Computed values

Q: What does r2SCAN+rVV10 give for Y2PbTe (#123)?
A: The average volume per atom is 29.9 Å^3/atom.

Task: estimate the r²SCAN result for ThMg (#129).
Answer: principal plasma energy ratio ħω_p,mid/ħω_p,max 1, solar absorptance of a flat surface 24 %, light transmittance τv of a layer of thickness 10 nm under daylight illumination 17 %, −Re(ε)/Im(ε) at a wavelength of 633 nm 0.88, reflectance at 633 nm 76 % and reflectance difference between polarizations at 633 nm 5 points

Q: What does r²SCAN give for CaIn2O4 (Pnma)?
A: The ρ_calc is 6.30 g/cm^3, the energy above the lowest-energy combination of other phases is -22 meV atom⁻¹ and the cohesive energy of the solid is 4.86 eV atom⁻¹.

Q: What does HSE give for Ca2SnO4 (calcium orthostannate) (#55) (remark: without LO-TO splitting)?
A: The highest phonon wavenumber at q = 0 (without LO–TO splitting) is 634 cm⁻¹.

Q: What does a learned potential, harmonic, on a structure that the potential relaxed and DFT didn't give for Ba3Zn4 (Immm)?
A: The lowest zone-center optical phonon frequency (MLIP, imaginary shown as negative) is 41 cm⁻¹, the highest Γ-point phonon frequency without LO-TO splitting (machine-learning potential) is 134 cm⁻¹, the lowest phonon frequency at cell-doubling wavevectors from a machine-learning potential (negative if imaginary) is 19 cm⁻¹, the MLIP minimum phonon frequency ω_min (negative if imaginary, otherwise 0) is 0 cm⁻¹, the highest phonon frequency from a machine-learned interatomic potential is 144 cm⁻¹ and the MLIP-predicted mean phonon wavenumber is 81 cm⁻¹.

Q: What does ensemble Monte Carlo (on r2SCAN's valleys corrected by HSE06) give for B3 aluminum phosphide?
A: The drop in electron drift velocity from its peak to its value at twice the peak field is 14 %, the peak electron drift velocity is 1.53 10⁷ cm/s, the field required for 90% of maximum electron velocity is 75 kV/cm, the MC-simulated electron mobility μn along the applied field is 670 cm²/Vs, the electron ⟨E⟩ at 100 kV/cm is 0.156 eV and the average electron velocity over the first 50 nm at 100 kV/cm is 1.47 10⁷ cm/s.

Task: estimate the the Bethe-Salpeter equation (on r2SCAN's bands, from G0W0's gap) result for monoclinic SrBiO3.
Answer: computed E_opt (lowest bright exciton, QP gap from G0W0) 1.92 eV

Q: What does r²SCAN give for Li8GeO6 (#185)?
A: The ΔEf is -2.08 eV atom⁻¹.

Q: What does r2SCAN, harmonic give for NaCuGe (#139)?
A: The lowest optical phonon frequency ω_opt(Γ) in r2SCAN (< 0 if imaginary) is 59 cm⁻¹, the highest zone-centre mode frequency from r²SCAN, neglecting LO–TO splitting is 249 cm⁻¹, the softest cell-doubling zone-boundary phonon in r2SCAN (imaginary frequencies given as negative) is 32 cm⁻¹, the r2SCAN most negative phonon frequency (0 if no imaginary modes) is 0 cm⁻¹, the r²SCAN maximum phonon frequency ω_max is 275 cm⁻¹ and the r²SCAN mean phonon frequency is 144 cm⁻¹.

Q: What does phonons at Γ and the response to a field (r2SCAN) give for Cu2AlBSe4 (#82)?
A: The relative permittivity εr (static, AMSET input) is 9.5 and the effective polar phonon energy is 42 meV.

Q: What does r²SCAN give for PtSi3P2 (#1)?
A: The compression modulus is 134 GPa.

Q: What does r²SCAN give for Zr3O(11-23) (#167)?
A: The vacuum work function is 3.68 eV.

Q: What does r²SCAN give for KMgAsO4(0001) (#148)?
A: The E_surf is 0.20 J m-2.

Q: What does HSE give for Ba3Zn2P4 (#12) (temperature: 300)?
A: The lattice thermal conductivity along the c axis at room temperature (BTE, HSE06) is 1.60 W m-1 K-1.

Task: estimate the r2SCAN+U, with HSE06's ε∞ result for Ca4FeAl5Si6O24(OH)2 (Pm).
Answer: static εr 13.3

Q: What does r²SCAN give for Sc5NbN6 (#12)?
A: The net spin moment is 0.00 μB/atom.